{"compound": "OsAl", "space_group": "Pm-3m", "system": "suspended 0.45 nm diameter [110]-oriented nanowire, 5 atoms per unit cell, composition Al3Os2", "method": "PBEsol on rescaled r2SCAN geometries", "remark": "partly reconstructed from the ideal cut", "g(E_F), electronic density of states per atom at the Fermi level [states/(eV atom)]": 1.12}
{"compound": "Al2Sc", "space_group": "Fd-3m", "system": "complex formed by an interstitial carbon atom and a vacancy on the scandium sublattice", "method": "r²SCAN", "remark": "not checked against measurements; a host atom left its site as it relaxed; only metastable, as the same atoms are lower as a pair", "formation energy relative to the most stable C site in the extreme Al-rich limit, where a native defect has zero formation energy [eV]": 0.96, "formation energy relative to the most stable C site in the extreme Sc-rich limit, where a native defect has zero formation energy [eV]": 3.09, "relative formation energy of C (most stable site = 0) at chemical potentials midway between the two limits [eV]": 2.02}
{"compound": "gas-phase dissociative ionization e⁻ + CoCp(C2Me2) → CoCp⁺ + MeC≡CMe + 2 e⁻", "system": "C2Me2: 2-butyne", "method": "r2SCAN-D4//ωB97X-D3(BJ)", "remark": "not checked against measurements; a ground state's spin is unsure", "thermochemical threshold at 0 K [eV]": 9.19}
{"compound": "single In atom adsorbed on Ir(100)", "method": "RPBE", "remark": "the same calculation in r2SCAN+rVV10 missed its lab check on barriers", "adatom migration barrier for hopping in the most favorable direction [eV]": 0.395}
{"compound": "amorphous In-Ga oxide (In:Ga = 1:5)", "system": "O atom (bonded to 3 Ga; 1.75 Å from the defect) at interstitial H (charge -1; as a hydroxyl; nearest metals Ga at 2.2 Å, Ga at 2.3 Å, Ga at 2.3 Å, Ga at 2.6 Å and Ga at 2.7 Å)", "method": "r²SCAN", "remark": "such values missed their lab check; a learned potential made the glass; metals trap two of the electrons, and in HSE06 such forms are almost never as stable as charge +1; includes a lasting rearrangement of the glass", "nuclear quadrupole coupling constant C_Q of ¹⁷O [MHz]": 4.41, "asymmetry η_Q of the quadrupole coupling tensor": 0.62}
{"compound": "clean Mo(110)", "system": "C atom (in C14H20HfO; bonded to H, 2 C and Hf; one of 3 alike) of reacted Hf(MeCp)2Me(OMe) (rearranged), surface concentration Γ = 0.65 nm⁻²", "method": "PBEsol ΔSCF on r2SCAN+rVV10 geometries", "remark": "not checked against measurements; other products may be lower", "core-level C 1s binding-energy shift (relative to C bonded to H, 2 C and Hf in gaseous Hf(MeCp)2Me(OMe), a weighted mean over 8 such atoms, after adding the adsorbate-free surface's work function) [eV]": -0.52}
{"compound": "monoclinic zirconium(IV) oxide", "space_group": "P2_1/c", "system": "complex formed by a calcium substitutional on zirconium and an interstitial hydrogen atom, charge 0, spin 1/2, about C1 symmetry, nucleus: Ca with 1 H at 2.21 Å and 7 O at 2.22 to 2.50 Å, part of the defect, 2.5 Å from the atom with the most spin", "method": "DD-PBE0 on HSE06 geometries", "remark": "this charge is never the stable one", "quadrupole coupling constant e²qQ/h of ⁴³Ca [MHz]": -1.53, "net spin within the atom's Voronoi cell [electrons]": 0.006}
{"compound": "bare TiN(100) surface", "system": "Si atom (bonded to 2 C and 2 Cl, and to N of the surface) of intact adsorbed SiMe2Cl2, surface concentration Γ = 0.86 nm⁻²", "method": "RPBE ΔSCF on r2SCAN+rVV10 geometries", "remark": "its lab check passed, but had no case like this; partly dissociated, with a bond stretched by over 18%; at best metastable, as a reacted form is lower", "Si 2p3/2 core-level binding energy relative to E_F (calibrated against one experimental peak) [eV]": 102.05}